Computed values

half-Heusler HfPtGe in F-43m, +2.4% biaxial strain in the (111) plane, other dimensions held
functional: r2SCAN meta-GGA
mean nearest-neighbor separation: 2.665 Å
minimum distance from Ge to its nearest neighbors: 2.661 Å
longest Ge bond length in the first coordination shell: 2.708 Å

alpha-tin in Fd-3m, +2.4% biaxial strain parallel to (001), zero out-of-plane strain
functional: r2SCAN meta-GGA
mean nearest-neighbor separation: 2.890 Å
minimum distance from Sn to its nearest neighbors: 2.890 Å
longest Sn bond length in the first coordination shell: 2.890 Å

ordered W0.75Mo0.25Se2 in P-6m2, in the unit cell of W3MoS8
functional: r2SCAN+rVV10
mean nearest-neighbor separation: 2.496 Å
mean Se-site bond distance (CN = 3): 2.496 Å

ordered Sn0.1Si0.9 in I-4, in the unit cell of GeSi9
functional: r2SCAN meta-GGA
mean nearest-neighbor separation: 2.342 Å
mean Sn-site bond distance (CN = 4): 2.535 Å

3R-tungsten disulfide, +4.5% [1-100]/[11-20] shear strain
functional: r2SCAN+D3(BJ)
mean nearest-neighbor separation: 2.387 Å
minimum distance from W to its nearest neighbors: 2.387 Å
longest W bond length in the first coordination shell: 2.424 Å

Sn2Au2Ba in I4/mmm, +1.5% [110]/[001] shear strain
functional: r2SCAN meta-GGA
mean nearest-neighbor separation: 2.974 Å
minimum distance from Sn to its nearest neighbors: 2.817 Å
longest Sn bond length in the first coordination shell: 2.831 Å

Ti2ZrVGe2 in P-4m2, -1.5% biaxial strain in the (001) plane, other dimensions held
functional: r2SCAN meta-GGA
mean nearest-neighbor separation: 2.598 Å
minimum distance from Ge to its nearest neighbors: 2.601 Å
longest Ge bond length in the first coordination shell: 2.733 Å

ordered In0.25Al0.75P0.5As0.5 in R3m, +2% biaxial strain parallel to (0001), zero out-of-plane strain
functional: r2SCAN meta-GGA
mean nearest-neighbor separation: 2.438 Å
minimum distance from P to its nearest neighbors: 2.370 Å
longest P bond length in the first coordination shell: 2.540 Å

Co2CaSi2 in I4/mmm, +3% axial strain along [110] at fixed cross-section
functional: r2SCAN meta-GGA
mean nearest-neighbor separation: 2.422 Å
minimum distance from Co to its nearest neighbors: 2.267 Å
longest Co bond length in the first coordination shell: 2.267 Å

TaMoAsP in Imm2, on the lattice of TaNbAsP
functional: r2SCAN meta-GGA
mean nearest-neighbor separation: 2.543 Å
mean Mo-site bond distance (CN = 6): 2.563 Å

CrVO4-type indium vanadate, +1.5% biaxial strain parallel to (100), zero out-of-plane strain
functional: r2SCAN meta-GGA
mean nearest-neighbor separation: 1.780 Å
minimum distance from O to its nearest neighbors: 1.661 Å
longest O bond length in the first coordination shell: 1.779 Å

GaPd3Mg2 in P-3m1, in the unit cell of Mg2Pd3Sn
functional: r2SCAN meta-GGA
mean nearest-neighbor separation: 2.722 Å
mean Ga-site bond distance (CN = 8): 2.757 Å